Computed values

crystal	space group	method	change of the mean refractive index with pressure [10⁻³ per GPa]	largest stress-optic coefficient [per TPa]	largest acousto-optic figure of merit for longitudinal sound [10⁻¹⁵ s³/kg]	largest Brillouin figure n⁷p²/ρv [10⁻⁹ m² s/kg]
Bi12SiO20	I23	r2SCAN+rVV10	11.20	3.40	8.23	186.7